r2SCAN ΔSCF on r2SCAN+rVV10 geometries gives a surface Mo atom (bonded to H and 10 Mo, and to C of the adsorbate; level with the adsorbate-free surface's top heavy atom) beside intact adsorbed MgCp2 on adsorbate-free Mo(110) (coverage 0.89 × 10¹⁴ cm⁻²) (remark: its lab check passed, but had no case like this; partly dissociated, with a bond stretched by over 18%) a Mo 3d5/2 core-level binding energy (CLBE, Fermi-level reference, aligned to one measured peak) of 227.71 eV, a ΔEB(Mo 3d5/2) relative to the substrate line of -0.19 eV, a Mo 3d5/2 initial-state shift vs. the substrate line of -0.12 eV and a Mo 3d5/2 final-state shift vs. the substrate line of -0.07 eV.
LAK ΔSCF on r2SCAN geometries gives a Mo atom (bonded to 1 O at 2.08 Å, 1 H at 2.13 Å and 6 Mo at 2.58 to 3.20 Å; bonded to the added H; in the electrode's outer plane) at H on O's site (1.0 Å outside the electrode's outer plane) in a stack of amorphous Al2O3 between Mo(110) electrodes with 6.2 more O per nm² (remark: atoms' shifts narrowly missed their lab check; one small model of the interface; the stack has a lower, rebuilt form) a Mo 3d5/2 XPS peak position in binding energy (EF = 0, calibrated to one measured peak) of 228.14 eV and a Mo 3d binding energy shift with respect to the average peak position within the electrode without the defect of 0.02 eV.